First-principles data

Within optB88-vdW on rev-vdW-DF2 geometries, an ordered monolayer of the silanetriol C10H7F17O3Si (O-H* + R-Si(OH)3 → O-Si(OH)2R* + H2O, R = 1H,1H,2H,2H-perfluorodecyl) on hydroxylated rutile SnO2(110), with 4.7 terminal OH and 4.7 bridging OH per nm² (1-molecule cell, 2.33 molecules/nm²) (remark: this kind of calculation missed its lab check; sensitive to the slab's thickness; such changes were mostly too negative; the silanes aren't cross-linked) is found to have a surface-dipole contribution to the work function change on coating (vacuum-level step, no band bending) of 1.36 eV. The 14 O atoms (those within 4 Å of the defect) at an O vacancy holding one H (charge +1; as H on metal; the missing O was bonded to 2 In and 1 Ga; nearest metals Ga at 1.9 Å, In at 2.7 Å, Ga at 3.0 Å, Ga at 3.2 Å and In at 3.2 Å) in amorphous In-Ga-O with In:Ga = 1:2 was studied in r2SCAN (remark: not checked against measurements; a learned potential made the glass; without the cell's charged background, about 0.2 eV higher per unit of positive charge), where its average defect-induced change in the initial-state O 1s binding energy of the same atoms equals -0.07 eV. Within LAK on r2SCAN geometries, an O atom (bonded to 1 In and 3 Ga; to 1 In and 2 Ga without the defect; 3.23 Å from the defect) at an O vacancy holding two H (charge +2; as one H on metal and a hydroxyl; the missing O was bonded to 2 In and 2 Ga; nearest metals Ga at 1.7 Å, In at 2.3 Å, In at 2.4 Å, Ga at 2.6 Å and In at 3.5 Å) in amorphous multicomponent oxide with In, Ga and Zn cations in a mole ratio of 3:2:1 (remark: such values missed their lab check; a learned potential made the glass; the sign means little, as η is near 1) is found to have a ¹⁷O quadrupole coupling C_Q (eQV_zz/h) of -1.32 MHz. Within RPBE + harmonic transition-state theory on rescaled r2SCAN geometries and vibrations, I<sub>i</sub> migration in Ir1 Si1 (space group Pnma, #62) (parallel to [001], the direction of highest diffusivity, in I2 gas at 1 bar, treated as a dilute solid solution with no compound phases, at equilibrium I replaces one Si and pushes it off its site) (remark: not checked against measurements; the lowest interstitial has a host atom off its site, which may take a high barrier to reach; the small cell strains the interstitial, raising its energy; the small cell strains the saddle, raising its energy; one saddle of the network is mostly a move of host atoms, with an assumed prefactor; a lower path may have been missed; reaching this path from the most stable site may cost more) is found to have a log10 permeability in atoms/(m·s) at 100 °C of -97.0, a log10 permeability in atoms/(m·s) at 400 °C of -46.2 and a log10 permeability in atoms/(m·s) at 800 °C of -22.6. Within HSE06 on r2SCAN geometries, an O atom (bonded to 3 Ga; 2.28 Å from the defect) at an O vacancy holding two H (charge +2; as one H on metal and a hydroxyl; the missing O was bonded to 2 In and 2 Ga; nearest metals Ga at 1.9 Å, Ga at 2.4 Å, In at 2.5 Å, In at 3.0 Å and In at 3.4 Å) in amorphous In-Ga-Zn oxide (In:Ga:Zn = 2:3:1) (remark: such values missed their lab check; a learned potential made the glass) is found to have a ¹⁷O quadrupole coupling C_Q (eQV_zz/h) of 4.05 MHz. An N dangling bond (backed by two Si) with Se in place of the N (charge +1; spin moment 1 μB; 4.2 Å into the amorphous Si3N4 from the interface; nearest its centre are Se at 0.0 Å, Si at 2.2 Å and Si at 2.3 Å) in a stack of SiO<sub>2</sub>/Si<sub>3</sub>N<sub>4</sub> stack was studied in PBEsol on HSE06 geometries (remark: atoms' shifts narrowly missed their lab check; one small model of the interface), where its change in initial-state N 1s binding energy caused by the defect at one atom 3.3 Å from its centre equals 0.78 eV, its change in initial-state N 1s binding energy caused by the defect at one atom 3.4 Å from its centre equals 0.62 eV and its change in initial-state Si 2p binding energy caused by the defect at one atom 3.4 Å from its centre equals 0.54 eV. the reaction SiH2I2* → SiH2I* + I* on Ru/Si-terminated CsCl-type RuSi(110) precovered with 6.2 CO per nm² (0.97 nm² cell) was studied in rev-vdW-DF2 (remark: this method missed its lab check on clean surfaces' barriers; it may split as it lands; the saddle has no imaginary mode on a rigid slab), where its E<sub>a</sub> from the adsorbed reactant equals 1.24 eV. A recoil event initiated on the aluminum sublattice of Al1 As1 (space group F-43m, #216) (single 11.9 eV recoil event in a 144-atom cell at 0 K, 4-fold As coordination, launched ~3° from [110] and 38° from the vector to a bonded neighbour, initial line of flight passing 0.2 Å from the Al atom 4.0 Å ahead) was studied in r2SCAN molecular dynamics, where its PE at 407.79 fs, referenced to the perfect lattice equals 8.00 eV and its PE at 607.45 fs, referenced to the perfect lattice equals 7.52 eV. Within transition-state theory with Eckart tunneling on r2SCAN-D4//ωB97X-D3(BJ), the gas-phase ligand exchange Cu(dmap)2 + AlH(CH3)2 → CuH(dmap) + Al(dmap)(CH3)2 (dmap: 1-dimethylamino-2-propoxide) (remark: not checked against measurements; in ωB97M-V at 300 °C it's limited by collisions, so only an upper bound; overstated, as the saddle lies below the reactants; the pair may be trapped as a complex) is found to have a log₁₀ of the rate coefficient in cm³ molecule⁻¹ s⁻¹ at 100 °C in the high-pressure limit of -9.5, a log₁₀ of the rate coefficient in cm³ molecule⁻¹ s⁻¹ at 200 °C in the high-pressure limit of -9.4, a log₁₀ of the rate coefficient in cm³ molecule⁻¹ s⁻¹ at 300 °C in the high-pressure limit of -9.4 and a log₁₀ of the rate coefficient in cm³ molecule⁻¹ s⁻¹ at 400 °C in the high-pressure limit of -9.4. Within r2SCAN, a Zn atom (bonded to 3 O and 1 H; to 4 O without the defect; 1.67 Å from the defect) at interstitial H (charge -1; as H on metal; nearest metals Zn at 1.6 Å, Zn at 1.7 Å, Ga at 3.3 Å, Zn at 3.4 Å and Zn at 3.5 Å) in amorphous Ga-Zn-O with Ga:Zn = 1:5 (remark: such values missed their lab check; a learned potential made the glass; usually not the lowest form at this charge; includes a lasting rearrangement of the glass) is found to have a C_Q(⁶⁷Zn) of 27.5 MHz and a η (EFG) of 0.35. Al(CH<sub>3</sub>)<sub>2</sub>(a) → Al(CH<sub>3</sub>)(a) + CH<sub>3</sub>(a), RuAl(110), Al/Ru termination was studied in harmonic transition-state theory on RPBE//rev-vdW-DF2 (remark: no saddle, as the path falls straight to the products), where its log10 k<sub>f</sub>(200 °C) in s⁻¹ equals 12.2, its log10 k<sub>f</sub>(300 °C) in s⁻¹ equals 12.2, its log10 k<sub>f</sub>(400 °C) in s⁻¹ equals 12.2 and its log₁₀(k_−1/s⁻¹), reverse step, per site with θ = 1 for each reacting adsorbate, T = 300 °C equals 11.0. a freestanding ZrO<sub>2</sub> membrane with (001) faces and 6 cation layers, derived from the monoclinic P21/c polymorph (2 × 1 lateral supercell, no passivation, Ta_Zr ×1 and N_O ×1 per 54 Å² cell, dopants in the mid-slab layers) was studied in PBEsol on r2SCAN+rVV10 geometries (remark: not checked against measurements), where its Ta incorporation energy (source: monoclinic TaON, sink: monoclinic ZrO<sub>2</sub>) equals 0.552 eV per Ta and its absolute change in vacuum-level offset upon doping equals 0.17 eV. Within PBEsol, randomly distributed O interstitials in Al3 Ni2 (space group P-3m1, #164) (6.0 per 100 lattice sites, begun near sites of Ni, with those atoms pushed between the sites instead) (remark: not fully relaxed) is found to have a typical O–O NN distance of 3.70 Å, a typical distance d(O–Ni) to the closest Ni atom of 3.15 Å, a typical distance d(O–Al) to the closest Al atom of 1.85 Å, a typical Ni–Ni NN distance of 2.71 Å, a typical distance d(Ni–Al) to the closest Al atom of 2.41 Å and a typical Al–Al NN distance of 2.71 Å. Within LAK on r2SCAN geometries, an O atom (bonded to 1 In, 1 Ga and 2 Zn; 3.63 Å from the defect) at interstitial H (charge -1; as a hydroxyl; nearest metals Ga at 2.4 Å, Ga at 2.6 Å, Ga at 2.6 Å, Zn at 2.7 Å and Zn at 2.8 Å) in amorphous In-Ga-Zn oxide (In:Ga:Zn = 1:1:4) (remark: such values missed their lab check; a learned potential made the glass; it may ionize in a larger cell; metals trap two of the electrons, and in HSE06 such forms are almost never as stable as charge +1; includes a lasting rearrangement of the glass) is found to have a ¹⁷O quadrupole coupling C_Q (eQV_zz/h) of -2.20 MHz. Mn on Nb's site in ferroelectric LiNbO3 (space group R3c) was studied in DD-RSH-CAM, where its nearest-neighbour Mn–O distance, charge state +2 equals 1.86 Å, its Mn off-site displacement, q = +2 equals 0.34 Å, its nearest-neighbour Mn–O distance, charge state +1 equals 1.82 Å, its Mn off-site displacement, q = +1 equals 0.28 Å, its nearest-neighbour Mn–O distance, charge state 0 equals 1.82 Å and its Mn off-site displacement, q = 0 equals 0.20 Å. Within HSE06 on r2SCAN geometries, an O atom (bonded to 1 In, 1 Ga and 2 Zn; 3.59 Å from the defect) at an O vacancy holding two H (charge +2; as one H on metal and a hydroxyl; the missing O was bonded to 1 In, 1 Ga and 1 Zn; nearest metals Zn at 1.9 Å, Ga at 2.1 Å, In at 2.9 Å, Ga at 3.3 Å and Ga at 3.3 Å) in amorphous In-Ga-Zn oxide (In:Ga:Zn = 1:2:1) (remark: such values missed their lab check; a learned potential made the glass) is found to have a ¹⁷O quadrupole coupling C_Q (eQV_zz/h) of 2.07 MHz. (100) cleavage through a layer of substitutional Ta on Mo sites in Mo (space group Im-3m, #229) (2.52 Ta atoms/nm² (1 per 4 primitive surface cells), charge-neutral supercell, cleaved between atomic layers 1.58 Å apart) was studied in r2SCAN (remark: may be of another magnetic state; r2SCAN probably overstates the clean faces' magnetism), where its maximum local magnetic moment at a rigid opening of 2.2 Å equals 0.81 μB and its maximum local magnetic moment at large rigid separation equals 1.02 μB. Vacancy-mediated Ca diffusion in B2 Ti1 (space group P6/mmm, #191) (substitutional on the Ti site, paired with a Ti vacancy, chemical potentials limited by the elemental phases or spontaneous vacancy formation, competing compounds neglected) was studied in RPBE on r2SCAN geometries (remark: the same calculation in r2SCAN missed its lab check; may not be converged with the cell's size; diffusion in real samples may be far faster), where its diffusion activation energy at the equilibrium vacancy concentration under Ti-rich conditions equals 10.73 eV and its diffusion activation energy at the equilibrium vacancy concentration under B-rich conditions equals 7.62 eV. The reaction Zr(Me2amd)3* + F* → Zr vacancy + ZrF(Me2amd)3(g) (Me2amd = N,N'-dimethylacetamidinate) at a top Zr atom (originally bonded to 6 F) on β-ZrF<sub>4</sub> (-111) surface (surface unit cell of 1.80 nm²) was studied in ωB97M-V//r2SCAN+rVV10 (remark: not checked against measurements), where its E<sub>des</sub> of the etch product equals 3.18 eV. Within DD-PBE0 on HSE06 geometries, the Ca–N complex (Ca<sub>Hf</sub>–N<sub>O</sub>) in monoclinic HfO<sub>2</sub> (charge +1, spin 1, on the O site with 3 Hf at a mean 2.08 Å, about C1 symmetry, nucleus: N with 1 O at 1.26 Å, 2 Hf at 2.30 to 2.93 Å and 1 Ca at 2.37 Å, part of the defect and with the most spin) is found to have an isotropic part of the nitrogen-14 hyperfine tensor of 23.5 MHz, a nitrogen-14 anisotropic hyperfine parameter (A∥ − a)/2 of -19.0 MHz, a C<sub>Q</sub>(¹⁴N) of 2.11 MHz and an atomic spin population (Voronoi partitioning) of 1.321 electrons. Within DD-PBE0 on HSE06 geometries, the C–C complex (C<sub>O</sub>–C<sub>O</sub>) in α-Al<sub>2</sub>O<sub>3</sub> (space group R-3c, #167) (charge -1, spin 1/2, about C1 symmetry, nucleus: Al with 5 O at 1.87 to 2.05 Å and 1 C at 1.92 Å, 2.76 Å from the atom with the most spin) (remark: the isotropic part lacks core polarization) is found to have a ²⁷Al isotropic hyperfine coupling constant of 172 MHz and a ²⁷Al dipolar hyperfine coupling b (A<sub>∥</sub> = a<sub>iso</sub> + 2b) of 8.86 MHz. Within r2SCAN, Ru-site Al at the commensurate RuAl(110)/TaN(0001) heterointerface, with TaN in the WC structure type and Ta-terminated (Ru replaced by an antisite 3.4 Å from the interface, coverage one antisite per 1.51 nm², 6 and 10 surface cells matched, relative rotation 24.7°, TaN strained 1.6% and -0.5%) (remark: not checked against measurements; an idealized interface, with no sites tried inside the TaN) is found to have an E<sub>seg</sub> vs. substitutional solute in bulk RuAl (E<sub>seg</sub> < 0: segregation favored) of 0.39 eV. A Zn atom (bonded to 6 O; 3.70 Å from the defect) at an O vacancy holding one H (charge -1; as H on metal; the missing O was bonded to 1 In and 3 Zn; nearest metals Zn at 2.2 Å, Zn at 2.2 Å, Zn at 2.2 Å, In at 2.3 Å and Zn at 2.7 Å) in amorphous In-Zn-O with In:Zn = 1:1 was studied in HSE06 on r2SCAN geometries (remark: such values missed their lab check; a learned potential made the glass; it may ionize in a larger cell; metals trap two of the electrons, and in HSE06 such forms are almost never as stable as charge +1), where its C_Q(⁶⁷Zn) equals 9.4 MHz. (0001) cleavage through a layer of substitutional Mn on Ru sites in Ru (space group P6<sub>3</sub>/mmc, #194) (3.95 Mn atoms/nm² (1 per 4 primitive surface cells), charge-neutral supercell, cleaved between atomic layers 2.13 Å apart) was studied in r2SCAN (remark: r2SCAN probably overstates the clean faces' magnetism), where its maximum local magnetic moment at a rigid opening of 2.2 Å equals 3.67 μB and its maximum local magnetic moment at large rigid separation equals 3.67 μB.